V₂P₅ (vanadium phosphide) (Pnma)
functional: r2SCAN
minimum P–P interatomic distance: 2.15 angstrom
nearest-neighbour bond length d(V–P): 2.35 angstrom

MoW₂Te₂S₄ (P3m1)
functional: r²SCAN+rVV10
nearest-neighbour bond length d(W–S): 2.43 angstrom
nearest-neighbour bond length d(Mo–Te): 2.68 angstrom

Rb4IO6 (R-3c)
functional: r2SCAN
nearest-neighbour bond length d(I–O): 1.89 angstrom
nearest-neighbour bond length d(Rb–O): 2.80 angstrom

AuSrBaGeSi₂ (Fmmm)
functional: r2SCAN
minimum Si–Si interatomic distance: 2.40 angstrom
nearest-neighbour bond length d(Ge–Si): 2.45 angstrom
nearest-neighbour bond length d(Au–Si): 2.46 angstrom
nearest-neighbour bond length d(Ba–Ge): 3.40 angstrom
nearest-neighbour bond length d(Sr–Si): 3.48 angstrom

La3Zn2Ga9 (Immm)
functional: r2SCAN
nearest-neighbour bond length d(Zn–Ga): 2.58 angstrom
minimum Ga–Ga interatomic distance: 2.61 angstrom
nearest-neighbour bond length d(La–Ga): 3.18 angstrom

Rb3LaBr6 (P21/c)
functional: r²SCAN+rVV10
nearest-neighbour bond length d(La–Br): 2.93 angstrom
nearest-neighbour bond length d(Rb–Br): 3.32 angstrom

Na₂BaAs₄ (sodium barium arsenide) (C2/c)
functional: r²SCAN+rVV10
minimum As–As interatomic distance: 2.43 angstrom
nearest-neighbour bond length d(Na–As): 3.02 angstrom
nearest-neighbour bond length d(Ba–As): 3.30 angstrom

ScRh₃In₂ intermetallic (P-3m1)
functional: r2SCAN
nearest-neighbour bond length d(Rh–In): 2.75 angstrom
nearest-neighbour bond length d(Sc–Rh): 2.76 angstrom

Ca₃Ga₂As₄ (calcium gallium arsenide) (C2/c)
functional: r2SCAN
nearest-neighbour bond length d(Ga–As): 2.44 angstrom
nearest-neighbour bond length d(Ca–As): 2.89 angstrom

Mn5Ru6Si (Immm)
functional: r2SCAN
nearest-neighbour bond length d(Ru–Si): 2.50 angstrom
nearest-neighbour bond length d(Mn–Ru): 2.54 angstrom

K₅NpS₆ (potassium neptunium sulfide) (C2/m)
functional: r²SCAN+rVV10
nearest-neighbour bond length d(Np–S): 2.49 angstrom
nearest-neighbour bond length d(K–S): 3.07 angstrom

Rb₂Hg₂SnI₄ (rubidium mercury tin iodide) (I4/mmm)
functional: r²SCAN+rVV10
nearest-neighbour bond length d(Hg–Sn): 2.92 angstrom
nearest-neighbour bond length d(Sn–I): 3.10 angstrom
nearest-neighbour bond length d(Rb–I): 3.84 angstrom

Y6Mg23Pt (Fm-3m)
functional: r2SCAN
nearest-neighbour bond length d(Y–Pt): 2.81 angstrom
minimum Mg–Mg interatomic distance: 2.92 angstrom

Ti₆Fe₅Ir intermetallic (Immm)
functional: r2SCAN
nearest-neighbour bond length d(Ti–Fe): 2.55 angstrom
nearest-neighbour bond length d(Ti–Ir): 2.63 angstrom

PtAg6Au5 (C2/m)
functional: r2SCAN
minimum Ag–Ag interatomic distance: 2.85 angstrom
nearest-neighbour bond length d(Pt–Au): 2.86 angstrom
minimum Au–Au interatomic distance: 2.87 angstrom

MnRh₂Te₄ (manganese rhodium telluride) (Fd-3m)
functional: r²SCAN+rVV10
nearest-neighbour bond length d(Rh–Te): 2.66 angstrom
nearest-neighbour bond length d(Mn–Te): 2.69 angstrom